Simulation summary

When a Cl atom (in Cl3Ti; bonded to Ti; one of 3 alike) of the adsorbed product of the step TiCl4 → TiCl3* + Cl* on bare GaAs (110) substrate (surface coverage 0.74 nm⁻²) is calculated with HSE06 ΔSCF on r2SCAN+rVV10 geometries (remark: its lab check passed, but had no case like this; the product may have lower forms; less sure, as electrons probably drifted into a level that the hole pulls down), the E<sub>B</sub>(Cl 2p3/2) (adsorbate-free surface E<sub>vac</sub> = 0, calibrated to one experimental line) is 204.46 eV.

We ran transition-state theory on rev-vdW-DF2//r2SCAN+rVV10 on the reaction (O)2SiHCl* + H2O → (O)2SiH(OH)* + HCl (co-reactant's ligand exchange; following O-H* + SiHCl3 → O-SiHCl2* + HCl and then O-H* + O-SiHCl2* → (O)2SiHCl* + HCl; the grafted Si is bonded to two O of the surface) on amorphous SiO2 with 4.1 OH per nm² (1.45 nm² cell) (remark: r2SCAN+rVV10 missed its lab check on barriers; one patch of a glass that a learned potential made; the saddle may be that of another motion) and found that its lg(k/s⁻¹) for passage over the barrier from the adsorbed state at 300 °C is 3.3 and its lg(k/s⁻¹) for passage over the barrier from the adsorbed state at 400 °C is 4.3.

We ran DFT-r2SCAN on a Zn atom (bonded to 4 O at 1.90 to 2.07 Å) (the lower in coupling of 2 such) in amorphous In-Ga-Zn oxide (In:Ga:Zn = 5:1:6) (defect-free, quenched sample 5) (remark: such values missed their lab check; a learned potential made the glass) and found that its nuclear quadrupole coupling constant C_Q of ⁶⁷Zn is -17.9 MHz and its EFG asymmetry parameter η is 0.48.

When an extra Ar atom in amorphous TiSi (in one cell, at the highest saddle of the easiest endless path, with nearby atoms Ti 2.31, Ti 2.33, Ti 2.38, Ti 2.52, Ti 2.92 Å away, without zero-point energy) is calculated with DFT-r2SCAN (remark: not checked against measurements; for H in metallic glasses such barriers are mostly above the measured ones; a learned potential made the glass), the activation energy of permeability per atom relative to Ar gas is 7.79 eV.

When Al(Me-amd)(CH<sub>3</sub>)<sub>2</sub> adsorbed on Al-terminated RuAl(100) (Me-amd: N,N'-dimethylacetamidinate) is calculated with rev-vdW-DF2 (remark: this method missed its lab check on binding energies), the free energy of adsorption with harmonic vibrational contributions at 200 °C and 10 Pa is -0.09 eV and the free energy of adsorption with harmonic vibrational contributions at 300 °C and 10 Pa is 0.28 eV.

When a Ga atom (bonded to 4 O at 1.82 to 1.88 Å) (the lower in coupling of 2 such) in amorphous In-Ga-Zn oxide (In:Ga:Zn = 1:2:1) (defect-free, quenched sample 7) is calculated with DFT-r2SCAN (remark: such values missed their lab check; a learned potential made the glass), the ⁷¹Ga C_Q is -20.8 MHz and the EFG asymmetry parameter η is 0.75.

We ran DFT-PBEsol on Cl at the coincidence interface of Ru(0001) with N-terminated wurtzite AlN(000-1) (one solute atom per 0.76 nm², matched at 4:3 surface cells, rotated by 30°, AlN strained by 0.5% and 0.5%) (remark: the same calculation in r2SCAN missed its lab check; an idealized interface, with no sites tried inside the AlN; includes a transfer of charge that parted faces wouldn't have) and found that its solute-induced change in the work of separation per solute atom in the Rice-Wang model, solute on the AlN side after fracture (negative = embrittling) is -2.94 eV.

When a B interstitial defect in TaN (space group P-62m, #189) (B_N plus the kicked-out N atom, p_B<sub>2</sub>H<sub>6</sub> = p_H<sub>2</sub> = 1 bar, competing compounds not considered) is calculated with DFT-r2SCAN (remark: not checked against measurements), the log10 of the equilibrium concentration of dissolved B in atoms per host atom at 100 °C is -39.7, the log10 of the equilibrium concentration of dissolved B in atoms per host atom at 400 °C is -19.6 and the log10 of the equilibrium concentration of dissolved B in atoms per host atom at 800 °C is -10.1.

We ran rev-vdW-DF2 on atomic C on Ni–Si-terminated NiSi(111) in the presence of 8.6 adsorbed CO per nm² (slab cell with a surface area of 1.16 nm²) (remark: this method missed its lab check on clean surfaces; the surface itself rearranges) and found that its E<sub>form</sub> using CH<sub>4</sub> gas and H<sub>2</sub> gas as references is 2.07 eV and its shift in adsorption energy vs. the clean surface (positive if weaker) is 0.11 eV.

When the band of the symmetric C-H stretch of CH3 bonded to O (one mode per cell) at the reacting site before the step OMe* → H2C=O* + H* (earlier: OMe is adsorbed alone) on clean Mo(110) surface (1.1 nm² per periodic cell) is calculated with rev-vdW-DF2 (remark: such values missed their lab check in r2SCAN+rVV10), the harmonic wavenumber is 2925 cm⁻¹.

We ran DFT-r2SCAN on a Ga atom (with a share of the trapped electrons; neighbours O at 1.91, 1.94, 2.09 and 2.25 Å; nearest metal Ga at 2.65 Å; 1.48 Å from the defect) at an O vacancy (charge 0; the missing O was bonded to 3 Ga; nearest metals Ga at 1.5 Å, Ga at 1.6 Å, Ga at 2.1 Å, Ga at 3.3 Å and Ga at 3.4 Å) in amorphous In-Ga oxide (In:Ga = 1:5) (remark: a learned potential made the glass) and found that its defect-induced increase in the s-electron population of the atom's sphere is 0.05.

We ran DD-PBE0 on HSE06 geometries on Al on Sn's site next to Zn on Sn's site in rutile SnO2 (space group P42/mnm) (charge -2, spin 1/2, about Cs symmetry, nucleus: Sn with 6 O at 1.99 to 2.15 Å, 2.15 Å from the atom with the most spin) (remark: the isotropic part lacks core polarization) and found that its ¹¹⁹Sn isotropic hyperfine parameter is 160 MHz and its axial component b of the tin-119 hyperfine tensor (A∥ = A<sub>iso</sub> + 2b) is 8.03 MHz.